With r2SCAN + transition-state theory with r2SCAN vibrations, we obtain for CuAl (C2/m, no. 12) (0.2 at.% excess Al, monoclinic angle β = 125°) (remark: this method missed its lab check on diffusion in compounds; leaves out a mechanism that could be faster; a lower path may exist) a prefactor of the net-transport (not tracer) diffusivity of Al (along c) of 0.08 cm²/s and an activation volume of the net-transport (not tracer) diffusivity of Al (along c) of -0.33 atomic volumes.